First-principles data

| formula | symmetry | theory | remark | result |
|---|---|---|---|---|
| BeHgMnTe3 | Imm2 | PBEsol+SOC | not the ground state | largest single-site spin moment (m_max) 4.241 μB; maximum absolute local orbital moment 0.025 μB |
| Pt2In | P-1 | r²SCAN | - | N(E) within ~0.4 eV of EF 0.363 states/eV per atom; largest normal-mode wavenumber at the simulation cell's Brillouin-zone center 182.0 cm^-1 |
| MgPdO3 | R-3 | PET-OMat-S (machine-learned potential) | - | cell volume per atom 10.8 Å3/atom |
| LiSrP | P4/nmm | r²SCAN | - | ΔEf -1.16 eV atom⁻¹ |